Simulation summary

Q: What does r2SCAN give for the (134) surface of Zr5Al13Ge2 (I-4)?
A: The surface energy σ is 1.27 J m⁻².

Q: What does HSE06 give for Li5CuS3 (C2/c)?
A: The computed E_gap is 3.48 eV.